First-principles data

[DFT-HSE06] monoclinic hafnium(IV) oxide in P2_1/c, complex of Cu in an interstitial position and N substituting for O, charge -1, spin 1/2, on the O site with 4 Hf at a mean 2.20 Å, about C1 symmetry, nucleus: Cu with 3 O at 1.97 to 2.24 Å, 1 N at 2.11 Å and 6 Hf at 2.63 to 2.82 Å, part of the defect and with the most spin (remark: not checked against measurements; this charge is never the stable one): quadrupole coupling eQVzz/h of ⁶³Cu = -12.0 MHz, field-gradient asymmetry η = 0.83
[r2SCAN on HSE06 geometries] α-quartz silicon(IV) oxide in P3_221, complex of Cu in an interstitial position and Zr substituting for Si, charge +2, spin 1/2, about C1 symmetry, nucleus: Cu with 4 O at 1.88 to 2.28 Å, part of the defect and with the most spin (remark: not checked against measurements; the sign means little, as η is near 1): quadrupole coupling eQVzz/h of ⁶³Cu = 61.3 MHz
[r2SCAN on HSE06 geometries] germanium-I, substitutional Cu impurity, at the measured lattice, charge -1, spin 1, about C3v symmetry, nucleus: Cu with 4 Ge at 2.31 to 2.35 Å, part of the defect and with the most spin (remark: not checked against measurements; the ground state is unsure; probably depends on the cell's size; sensitive to the k-mesh; rough, as it's sensitive to the k-mesh): quadrupole coupling eQVzz/h of ⁶³Cu = 28.2 MHz